Computed values

Ti2CAs [P6_3/mmc, no. 194], Al_{As} center, with 25% aluminum / LAK / density of states N(E) averaged over approximately EF ± 0.4 eV: 0.505 states/eV per atom
Sr2PbGe2 [Cmmm], neutral O interstitial, 30-atom cell / vdW-DF2 / density of states N(E) averaged over approximately EF ± 0.4 eV: 0.379 states/eV per atom
Ni5Ru2Ge2Si2 [P3m1, no. 156] / v2-sregTM / density of states N(E) averaged over approximately EF ± 0.4 eV: 0.582 states/eV per atom
L12 SnPt3 [Pm-3m, no. 221] / DFT (r2SCAN) / density of states N(E) averaged over approximately EF ± 0.4 eV: 0.315 states/eV per atom
La6GeAs3S2 [P-1], neutral Ge interstitial, 36-atom cell, from the pure elements / hybrid DFT (HSE06) (remark: doubtful: it includes the strain energy of another functional's geometry) / formation energy: 1.56 eV
PdK2S2 [Cmc2_1, no. 36] / DFT (r2SCAN) / volume: 24.9 Å³ per atom
Ca3Rh8In [Cm] / BEEF-vdW / density of states N(E) averaged over approximately EF ± 0.4 eV: 1.041 states/eV per atom
SrRh2 [P63/mmc], (10-10) surface, 9.3 Å film / r2SCAN+SOC / computed band-gap energy: 0.00 eV; vs lab value: bulk SrRh2 (C15, Fd-3m): band gap = 0 eV (a metal, no gap)